Calculated properties

Task: estimate the PBEsol on r2SCAN geometries result for the γ-line for a rigid shift of 1/2[1-10] on the (111) plane of SiC (#216) (shuffle set, free-hole concentration of 10×10²⁰ cm⁻³) (remark: not checked against measurements).
Answer: unstable stacking fault energy γ_usf with in-plane relaxation also allowed 3268 mJ/m²